{"compound": "selenium disulfide", "space_group": "C2", "system": "holes", "method": "HSE06 + spin-orbit coupling", "Seebeck coefficient at 900 K (doping 1e+18 per cm³) [μV/K]": 688, "Seebeck coefficient at 900 K (doping 1e+19 per cm³) [μV/K]": 490, "Seebeck coefficient at 900 K (doping 1e+20 per cm³) [μV/K]": 296, "Seebeck coefficient at 900 K (doping 1e+21 per cm³) [μV/K]": 128}